{"formula": "gas-phase dissociative ionization e⁻ + GaH(NEtMe) → Ga(NEtMe) + H⁺ + 2 e⁻", "xc": "r²SCAN-D4//ωB97X-D3(BJ)", "remark": "not checked against measurements", "thermochemical threshold at 0 K [eV]": 15.05}
{"formula": "ionizing electron–SeH(SH) collision in the gas phase that yields the SeH cation, a neutral SH fragment and 2 free electrons", "xc": "PBE0-D3(BJ)//ωB97X-D3(BJ)", "remark": "not checked against measurements", "thermochemical threshold at 0 K [eV]": 12.18}
{"formula": "process e⁻ + W(CO)5(NH3) → W(CO)5⁻ + NH3 (DEA, gas phase)", "xc": "PBE0-D3(BJ)//ωB97X-D3(BJ)", "remark": "not checked against measurements", "thermochemical threshold at 0 K [eV]": -0.83}
{"formula": "InFCl⁺ formation from gas-phase InF2Cl (e⁻ + InF2Cl → InFCl⁺ + F + 2e⁻)", "xc": "PBE0-D3(BJ)//ωB97X-D3(BJ)", "remark": "not checked against measurements", "thermochemical threshold at 0 K [eV]": 12.79}